Computed values

Calculations on the (20-1) surface of Bi2O2(SO4) [C2/c, monoclinic] with r2SCAN+rVV10 yield a surface formation energy of 0.66 J/m^2.

Calculations on a (101)-oriented BeSiAsP surface [I212121, orthorhombic] with DFT (r2SCAN) yield a surface formation energy of 1.16 J/m^2.

Calculations on the (011) surface of strontium lead titanium oxide SrPbTi2O6 [Amm2, orthorhombic] with r2SCAN+U (remark: may be polar) yield a surface formation energy of 1.35 J/m^2.

With r2SCAN+U, we obtain for a (310)-oriented spinel MnRh2O4 surface a surface formation energy of 1.81 J/m^2.

With r2SCAN+rVV10, we obtain for the (011) surface of copper sulfide Cu7S4 [Pnma, orthorhombic] a surface formation energy of 0.51 J/m^2.

With r2SCAN+rVV10, we obtain for a (110)-oriented ordered CdTe0.25Se0.75 surface [P-43m, cubic] a surface formation energy of 0.43 J/m^2.

Calculations on a (041)-oriented intermetallic Mg2Zn3Sn6 surface [Cmcm, orthorhombic] with DFT (r2SCAN) (remark: perhaps lowered by a distortion) yield a surface formation energy of 0.45 J/m^2.

Calculations on a (01-12)-oriented intermetallic ThSc2 surface [R-3m, rhombohedral] with DFT (r2SCAN) yield a surface formation energy of 1.25 J/m^2.